According to HSE06, a nickel dopant on a zirconium site in monoclinic ZrO2 in P2_1/c, no. 14 (Q = 0, S = 1, ~C1) (remark: a lower, rearranged state exists) has a total spin population on the Ni atoms of 1.02 electrons, a total spin population on the O atoms of 0.99 electrons and a total spin population on the Zr atoms of -0.01 electrons.